Simulation summary

| crystal | symmetry | case | method | remark | result |
|---|---|---|---|---|---|
| Nb2N | P-31m | interstitial F, under 1 bar each of HF and H2, if no compound forms | DFT-r2SCAN | not checked against measurements | log₁₀ solubility of F (F/host atomic ratio) at 100 °C -31.0; log₁₀ solubility of F (F/host atomic ratio) at 400 °C -19.5; log₁₀ solubility of F (F/host atomic ratio) at 800 °C -14.0 |
| scandium trialuminide | No. 221 | L12 structure, under a constant hydrostatic pressure of 4 GPa, in tension along [100], other stresses relaxed, stress and strain counted from the hydrostatic state | RPBE | not checked against measurements; in r2SCAN an instability sets in before the peak | ideal tensile strength σ_ideal at the first Cauchy stress maximum 19.9 GPa; engineering strain at the peak of the tensile stress–strain curve 30 % |
| water-induced Ge–Si bond scission in aqueous GeH2(SiH3)-SiH3 (a molecular model of SiGe) | - | 1 further explicit water, in pure water, direct path with no adduct | LC-ωPBE-D3(BJ)/SMD//B3LYP-D4 | this method missed its lab check | reactant-complex free energy at 25 °C, referenced to the free reactants 17.0 kJ mol⁻¹; Gibbs energy at 25 °C of the activated complex (forming Ge···O, breaking Ge···Si, transfer of H) minus that of the isolated reactants 222.7 kJ mol⁻¹; Gibbs free energy change from the separated reactants to the product complex at 25 °C 33.8 kJ mol⁻¹ |
| the gas-phase reaction Ru(dmbd)(CO)2 + Si(CH3)(OSiH3)3 → Ru(Si(OSiH3)3)(dmbd)(CH3)(CO)2 | - | second reactant: a molecular model of a methyl; surface modeled: a low-k organosilicate; dmbd: 2,3-dimethylbutadiene | transition-state theory with Eckart tunneling on PW6B95-D3(BJ)//ωB97X-D3(BJ) | not checked against measurements; the pair has a much lower bound form, so the molecule may stay on the site instead; part of the path wasn't followed, so the barrier may be higher | log10 rate constant (cm3 molecule-1 s-1, 100 °C, high-P limit) -22.7; log10 rate constant (cm3 molecule-1 s-1, 200 °C, high-P limit) -21.6; log10 rate constant (cm3 molecule-1 s-1, 300 °C, high-P limit) -20.9; log10 rate constant (cm3 molecule-1 s-1, 400 °C, high-P limit) -20.4 |
| amorphous In-Ga-Zn oxide (In:Ga:Zn = 2:1:3) | - | Zn atom (bonded to 4 O; 2.83 Å from the defect) at an O vacancy (charge +2; the missing O was bonded to 2 Ga and 1 Zn; nearest metals Ga at 1.4 Å, Zn at 2.2 Å, Ga at 2.5 Å, Zn at 2.7 Å and Zn at 2.8 Å) | LAK on r2SCAN geometries | such values missed their lab check; a learned potential made the glass; includes a lasting rearrangement of the glass | C_Q(⁶⁷Zn) -20.1 MHz |
| amorphous In-Zn-O with In:Zn = 2:1 | - | O atom (bonded to 2 In and 2 Zn; 4.00 Å from the defect) at interstitial H (charge -1; as H on metal; nearest metals Zn at 2.0 Å, In at 2.0 Å, Zn at 2.0 Å, Zn at 2.3 Å and Zn at 3.1 Å) | LAK on r2SCAN geometries | such values missed their lab check; a learned potential made the glass; it may ionize in a larger cell; usually not the lowest form at this charge; the sign means little, as η is near 1 | oxygen-17 quadrupolar coupling C_Q 1.74 MHz |
| gas-phase dissociative ionization e⁻ + Se(SMe)2 → Se(SMe) + SMe⁺ (rearranged) + 2 e⁻ | - | - | PBE0-D3(BJ)//ωB97X-D3(BJ) | not checked against measurements | thermochemical threshold Eth(0 K) 10.11 eV |
| the reaction TaI5(g) + 3/2 [AlI3]2(g) + 7 H2(g) → Al3Ta(s) + 14 HI(g) | - | - | rev-vdW-DF2 | this method missed its lab check, putting depositions too far uphill | ΔE_elec of reaction 11.76 eV; thermodynamic driving force as ΔG of reaction at 200 °C, each gas at 1 bar 8.10 eV; thermodynamic driving force as ΔG of reaction at 300 °C, each gas at 1 bar 7.43 eV; thermodynamic driving force as ΔG of reaction at 400 °C, each gas at 1 bar 6.78 eV |